Simulation summary

Task: estimate the r2SCAN+rVV10 with HSE06 band edges result for the 1L-PbI2/nickel disilicide (111) interface (remark: this method failed a lab check: a barrier's change between two contacts, against spectra).
Answer: electron Schottky barrier 0.104 eV

Q: What does r2SCAN with HSE06 band edges give for a potassium-on-barium substitution (KBa) in Dion–Jacobson CsBa2Ta3O10 (at the allowed chemical potentials that minimize its formation energy) (remark: further charges may be stable)?
A: The defect formation energy at mid-gap is 0.77 eV.

Task: estimate the HSE06 result for a random alloy of Fe0.5Ga0.5N in F-43m.
Answer: theoretical band gap 2.35 eV

Q: What does GW (G0W0@r2SCAN) give for Cu2MgSiSe4 in I-42m?
A: The theoretical direct gap Eg^dir is 2.14 eV, the theoretical Eg^SOC is 2.11 eV and the theoretical smallest direct gap including spin–orbit coupling (SOC) is 2.11 eV.

Task: estimate the r2SCAN+rVV10 with HSE06 band edges result for a chlorine-on-oxygen substitution (ClO) in Ba4O3 in P-43m (at the allowed chemical potentials that minimize its formation energy).
Answer: defect formation energy at mid-gap 0.44 eV